First-principles data

- half-Heusler TaIrGe, +2.4% biaxial strain in (110), no Poisson relaxation: SevenNet-l3i5 (machine-learned potential) strain energy E$_{s}$ 25.00 meV/atom, mean in-plane stress (negative in compression) 8.802 GPa
- ScGa2AlN4 [P3m1], -4.5% biaxial strain in the (0001) plane: PET-OMat-S (machine-learned potential) strain energy E$_{s}$ 58.62 meV/atom, mean in-plane stress (negative in compression) -18.23 GPa
- Fe2 In1 Nb1 [Fm$\bar{3}$m], (110) plane strained biaxially by -1%: DFT (r2SCAN) strain energy E$_{s}$ 3.701 meV/atom, mean in-plane stress (negative in compression) -4.285 GPa
- ordered GaAs$_{0.5}$Sb$_{0.5}$ [Cm], +3% uniaxial deformation along [100], cell otherwise fixed: DFT (r2SCAN) strain energy E$_{s}$ 8.783 meV/atom, longitudinal stress in uniaxial tension (+) or compression (−) 3.557 GPa
- Al1 As1 O4 [I$\bar{4}$], (001) plane strained biaxially by +3%: DFT (PBEsol) strain energy E$_{s}$ 2.985 meV/atom, mean in-plane stress (negative in compression) 0.992 GPa
- Li2Nb2Se3S [P3m1], +3% uniaxial strain along [11-20]: PET-OMAD-S+D3(BJ) (machine-learned potential) strain energy E$_{s}$ 5.823 meV/atom, longitudinal stress in uniaxial tension (+) or compression (−) 3.835 GPa
- Al1 B3 N4 [P$\bar{4}$3m], -1.5% [110] uniaxial strain: DFT (r2SCAN) strain energy E$_{s}$ 3.329 meV/atom, longitudinal stress in uniaxial tension (+) or compression (−) -9.835 GPa
- δ′-NbN, (11$\bar{2}$0) plane strained biaxially by +1%: PET-OMat-S (machine-learned potential) strain energy E$_{s}$ 4.088 meV/atom, mean in-plane stress (negative in compression) 6.004 GPa
- CsK2ScP2O8 [P-3m1], +1.2% uniaxial strain along [11-20]: PET-OMAD-S (machine-learned potential) strain energy E$_{s}$ 0.894 meV/atom, longitudinal stress in uniaxial tension (+) or compression (−) 1.608 GPa
- Be1 S4 Zn3 [P$\bar{4}$3m], +1.6% [001] uniaxial strain: DFT (LDA) strain energy E$_{s}$ 1.055 meV/atom, longitudinal stress in uniaxial tension (+) or compression (−) 1.238 GPa
- Mg2 O4 Si1 [P$\bar{3}$m1], (0001) plane strained biaxially by +3%: rigid-ion Morse (force field) strain energy E$_{s}$ 11.29 meV/atom, mean in-plane stress (negative in compression) 5.225 GPa
- ordered AgBr$_{0.2}$I$_{0.8}$ [I4/mmm], (110) plane strained biaxially by -2%: DFT (PBEsol) strain energy E$_{s}$ 5.741 meV/atom, mean in-plane stress (negative in compression) -1.879 GPa